(001) B1 scandium monoarsenide surface, 16.2 Å thick; LDA; DOS near E_F (about ±0.2 eV): 0.127 states/eV per atom
GaAl₃PSb₃ (space group Amm2, #38), Se_P defect, 16.7% Se substitution; HSE06; calculated widest DOS gap near the Fermi level E_F: 0.683 eV; calculated energy gap between occupied and unoccupied states: 0.000 eV